Computed values

## α-cristobalite SiO2(101) with 4.9 Si-H per nm², reaction Si-H* + SiMe3(NMe2) → Si-NMe2* + SiHMe3 (SiMe3(NMe2) = (dimethylamino)trimethylsilane), 1.63 nm² cell
rev-vdW-DF2//r²SCAN+rVV10 results
remark: not checked against measurements
reaction energy from the separated reactants to the adsorbed products: -0.56 eV
reaction energy from the separated reactants to the separated products: -0.26 eV
ΔE_des (gaseous product): 0.30 eV

## 3R-molybdenum disulfide, Mg substituting for Mo (Mg_{Mo})
r²SCAN+rVV10 with HSE06 band edges results
remark: a lower state may be missing
zero-phonon line energy E_ZPL for capture of a hole by the defect with charge -2: 0.87 eV
reorganization energy for hole capture by the q = -2 defect: 0.02 eV
PL FWHM (300 K, hole capture, initial charge -2): 0.08 eV